MgZn₃S₄ (P3m1, trigonal), +1.5% biaxial strain in the (0001) plane, other dimensions held
functional: DFT-PBEsol
mean distance to the closest neighbouring atom: 2.350 Å
minimum distance from Mg to its nearest neighbors: 2.415 Å
largest Mg–ligand distance in the first coordination shell: 2.472 Å

Ba4CaO5 (I4/mmm), +1.6% biaxial strain in the (100) plane, other dimensions held
functional: DFT-PBE
mean distance to the closest neighbouring atom: 2.577 Å
minimum distance from Ba to its nearest neighbors: 2.564 Å
largest Ba–ligand distance in the first coordination shell: 3.188 Å